{"formula": "La4Ir2S", "sg": "C2/m, monoclinic", "xc": "r2SCAN meta-GGA", "real permittivity ε′ at 633 nm": 3.7, "ε2 at 633 nm": 6.8}
{"formula": "HfNb2Pd5Pt4", "sg": "I4/mmm, tetragonal", "xc": "r2SCAN meta-GGA", "real permittivity ε′ at 633 nm": 14, "ε2 at 633 nm": 23}
{"formula": "ScMgCuAu", "sg": "F-43m, cubic", "xc": "r2SCAN meta-GGA", "real permittivity ε′ at 633 nm": -6.2, "ε2 at 633 nm": 5.8}
{"formula": "ScTi2Zn3", "sg": "P4/mmm, tetragonal", "xc": "r2SCAN meta-GGA", "real permittivity ε′ at 633 nm": 0.71, "ε2 at 633 nm": 20}